compound  space group  case  method  remark  ΔE_sub [eV]
Rh4SiP  R-3m  Se at the P position, 1 out of 4  MACE-MPA-0 (machine-learned potential)  -  2.2
In5AlAs3Sb3  Pm  Pb substituting for In (site 4 of 5), 1 in 10  HSE06 hybrid DFT  doubtful  1.3
HfTiNb6  Cmmm  V substituting for Nb (next to 2 Hf, 10 Nb and 2 Ti), 1 in 24  r2SCAN meta-GGA  -  0.2
Z phase (CrNbN)  -  W at the Cr position, 1 out of 8  r²SCAN+rVV10  -  0.0
IrUSi3  I4mm  Pt at the Ir position, 1 out of 5  rVV10  -  0.3
In4CuMg  I4/mcm  Au at the Cu position, 1 out of 4  HSE06 hybrid DFT  doubtful: it includes the strain energy of another functional's geometry  -0.8
Heusler Co2MnSi  -  Ca at the Mn position, 1 out of 8  DFT (PBEsol)  -  2.1
Al3Ga3In2Sb8  P1  Te at the Sb position (site 6 of 8), 1 out of 16  r2SCAN meta-GGA  doubtful  0.3
InBaSb  Pnma  Bi at the Sb position, 1 out of 8  AM05  doubtful: it includes the strain energy of another functional's geometry  0.3
L21 AlNi2Hf  -  Ti at the Hf position, 1 out of 8  SevenNet-0 (machine-learned potential)  -  -0.1
ZrHf3Se7Te  P3m1  Br at the Se position (site 5 of 7), 1 out of 21  rev-vdW-DF2  -  -0.3
Sn3Pt2  R-3c  Pb at the Sn position, 1 out of 18  DFT (PBEsol)  -  0.6
monoclinic As2Te3  -  Au at the As position (6-fold site), 1 out of 12  MS1  doubtful: it includes the strain energy of another functional's geometry  0.4
MgAu6  P4/mmm  In substituting for Au (8-fold site), 1 in 24  SCAN+rVV10  doubtful: it includes the strain energy of another functional's geometry  -0.9
YRuP  P-62m  Co substituting for Ru, 1 in 9  r2SCAN meta-GGA  -  0.9
6R-TaSe2  -  Mn at the Ta position (site 2 of 2), 1 out of 8  DFT-LDA  doubtful: it includes the strain energy of another functional's geometry  1.9
MgZn7O8  C2/m  Ni substituting for Zn (site 1 of 4), 1 in 21  r²SCAN+rVV10  -  0.8
Ni6PdW  P4/mmm  In at the Pd position, 1 out of 4  r2SCAN meta-GGA  -  -0.6
TiSnO3  P-1  Bi at the Sn position, 1 out of 6  DFT (PBEsol)  doubtful: it relaxed to a cell whose proportions differ from the given one's by over 8%  1.7
Y2BiTe  R-3m  I substituting for Te, 1 in 7  OFR2  doubtful: it includes the strain energy of another functional's geometry  1.3
ZrNbW4  F-43m  Fe substituting for W, 1 in 16  r2SCAN meta-GGA  -  0.9
V2Mo2Ge3Si5  Amm2  W substituting for V (next to 3 Ge and 7 Si), 1 in 6  rev-vdW-DF2  doubtful: it includes the strain energy of another functional's geometry  0.3
Ti3MnC2As2  P3m1  N at the C position (next to 3 Mn and 3 Ti), 1 out of 8  DFT (PBEsol)  -  -1.3
Ag3RhCa4  R-3m  Pd at the Rh position, 1 out of 4  HSE06 hybrid DFT  doubtful: it includes the strain energy of another functional's geometry  -0.7